r²SCAN predicts that trigonal RhIrPd (P$\bar{3}$m1, #164) has a shear modulus μ of 122 GPa, a modulus of elasticity in tension of 318 GPa, a ν of 0.30, a mass density of 15.6 g cm⁻³, a B of 268 GPa and a universal anisotropy index A^U of 0.63.
r²SCAN gives LiB6O9F (Pna21) a shear modulus μ of 21.1 GPa, a modulus of elasticity in tension of 52.3 GPa, a ν of 0.24, a mass density of 2.21 g cm⁻³, a B of 30.9 GPa and a universal anisotropy index A^U of 3.3.
r²SCAN predicts that FeIr3 (Cmmm) has a shear modulus μ of 171 GPa, a modulus of elasticity in tension of 434 GPa, a ν of 0.27, a mass density of 19 g cm⁻³, a B of 313 GPa and a universal anisotropy index A^U of 0.57. Experimentally, FeIr3 (chengdeite, Pm-3m) has a density of 19.3 g/cm³ (X-ray density).
r²SCAN gives tetragonal PtCu$_4$Zn$_5$ (P4/mmm, #123) a shear modulus μ of 42.4 GPa, a modulus of elasticity in tension of 116 GPa, a ν of 0.37, a mass density of 10.1 g cm⁻³, a B of 145 GPa and a universal anisotropy index A^U of 9.0.